First-principles data

compound & case & method & remark & activation barrier (from the adsorbed state) [eV] & transition-state energy (relative to the separated reactants) [eV] & reverse barrier (from the adsorbed products) [eV] & overall barrier (largest rise from any state to a later one, desorption included) [eV] \\
\hline
α-cristobalite SiO₂(101) terminated by 4.9 non-geminal single silanol groups per nm² & reaction O-SiMe3* + NH3 → O-H* + SiMe3(NH2) (inhibitor's displacement; following O-H* + SiMe3(NMe2) → O-SiMe3* + HNMe2; the grafted Si is bonded to one O of the surface), 1.63 nm² cell & ωB97M-V//r2SCAN+rVV10 with a CCSD(T) cluster correction & not checked against measurements; a higher saddle may lie on the way & 1.76 & 1.11 & 0.82 & 1.76 \\
H-covered Si(111) with one adatom bound to each topmost Si & etch step (*Si)3Si• + CHF3(g) → (*Si)3SiF + CHF2(g) (the dangling bond taking F from CHF3), 1.15 nm² cell & HSE06-D3(BJ)//r2SCAN+rVV10 with a CCSD(T) cluster correction & this method missed its lab check on barriers; semilocal DFT tends to lower or remove radicals' barriers & 1.69 & 1.56 & 1.98 & 1.69 \\